Calculated properties

Sc-Ir-Co compound Sc6IrCo [I4/mmm, tetragonal] by r2SCAN -> net magnetic moment μ 0.1 μB/atom
BaVF6 [R-3m] by LDA -> largest single-site spin moment (m_max) 0.922 μB
La8P2Te4SeS [C2/m, monoclinic] by BEEF-vdW -> formation enthalpy -1.8 eV/atom
C12H12N2Te2 [P-1, triclinic] by rVV10 -> conduction-band effective mass 0.99 m0